Simulation summary

GaNSc3 (space group Pm-3m), Ga_{N}^{0}, 35-atom cell
functional: BEEF-vdW
density of states within about 0.4 eV of the Fermi energy: 0.423 states/eV per atom